TaNbO5 (P2/m), +1.2% biaxial strain in the (001) plane | r²SCAN | energy relative to the unstrained cell: 0.601 meV/atom | mean in-plane stress, positive in tension: 0.774 GPa
SnGeO2 (P4/nmm), +3% biaxial strain in the (001) plane, other dimensions held | r2SCAN+rVV10 (remark: without LO-TO splitting) | highest zone-center phonon: 525 cm-1